Within r²SCAN, ThOsH6 in No. 166 (at 4 GPa) is found to have a volume change of -3.451 %.